At the r²SCAN level, La3Cu3Sb4 in I-43d shows a mass density of 7.52 g cm⁻³, a signed distance to the hull of all other phases (positive above) of -5 meV atom⁻¹ and a cohesive energy of 4.32 eV atom⁻¹.

At the r²SCAN level, YbIrGaGe in Pnma shows a mass density of 11.64 g cm⁻³, a signed distance to the hull of all other phases (positive above) of 32 meV atom⁻¹, a cohesive energy of 4.70 eV atom⁻¹ and a density of states at the Fermi level of 1.12 per eV per atom.

At the r²SCAN level, Na8La10N2S17 in Cm shows a mass density of 3.86 g cm⁻³, a signed distance to the hull of all other phases (positive above) of 5 meV atom⁻¹ and a cohesive energy of 4.99 eV atom⁻¹.

At the r²SCAN level, NaCa3GeSe3 in I-43m shows a mass density of 3.60 g cm⁻³, a signed distance to the hull of all other phases (positive above) of 95 meV atom⁻¹ and a cohesive energy of 4.05 eV atom⁻¹.

At the r²SCAN level, As2O3 in Pna2_1 shows a mass density of 3.95 g cm⁻³, a signed distance to the hull of all other phases (positive above) of -114 meV atom⁻¹ and a cohesive energy of 4.11 eV atom⁻¹. In experiments on As2O3 (amorphous), the density is 3.702 g/cm³. In experiments on As2O3 (phase not stated), the cohesive energy is 4.16 eV per atom (heats of formation).

According to r²SCAN, AgZnSiO2(BO3) in P6_5 has a mass density of 3.16 g cm⁻³, a signed distance to the hull of all other phases (positive above) of 115 meV atom⁻¹ and a cohesive energy of 5.29 eV atom⁻¹.

According to r²SCAN, Cs2CuPdI5 in P4/mmm has a mass density of 4.98 g cm⁻³, a signed distance to the hull of all other phases (positive above) of 61 meV atom⁻¹ and a cohesive energy of 2.63 eV atom⁻¹.

According to r2SCAN+rVV10, SnTe in Pm-3m has a mass density of 7.14 g cm⁻³, a signed distance to the hull of all other phases (positive above) of 286 meV atom⁻¹, a cohesive energy of 2.98 eV atom⁻¹ and a density of states at the Fermi level of 0.70 per eV per atom. Measurements on SnTe (Fm-3m) find a density of 6.48 g/cm³ and a cohesive energy of 568 kJ/mol (heats of formation).

According to r²SCAN, Ca2Ta3N6 in P-31m has a mass density of 8.05 g cm⁻³, a cohesive energy of 6.38 eV atom⁻¹ and a density of states at the Fermi level of 0.29 per eV per atom.

At the r2SCANh level, Ag7Cu8GaAl16S32 in Cm shows a mass density of 3.66 g cm⁻³.

At the HSE06 level, Y13HfGe7Se7 in C2 shows a mass density of 5.84 g cm⁻³ and a signed distance to the hull of all other phases (positive above) of 20 meV atom⁻¹.

At the r2SCAN+rVV10 level, Cs3Cu2Cl5 in Pnma shows a mass density of 3.81 g cm⁻³, a signed distance to the hull of all other phases (positive above) of 9 meV atom⁻¹ and a cohesive energy of 3.39 eV atom⁻¹.